formula; symmetry; system; theory; remark; change in work function (Φ − Φ_clean) [eV]
cubic Mo; Im-3m, No. 229; lead impurity atom on the (110) facet, (5 4 -1) vicinal without reconstruction, Pb adatoms on 11.5 Å wide terraces separated by steps running along [1-11], Pb–Pb spacing 8.1 Å parallel to the steps; PBEsol; converged only to about 0.04 eV; -0.09
hexagonal Ru; P63/mmc, No. 194; Br adatom on the (0001) surface, fcc-hollow adsorption of Br at the close-packed B ledge (triangular riser), binding to 2 Ru in the edge row and 1 in the terrace, line density 1/(8.1 Å), unreconstructed (01-19) vicinal face, terraces of mean width 10.5 Å bounded alternately by A and B ledges; PBEsol; converged only to about 0.04 eV; -0.11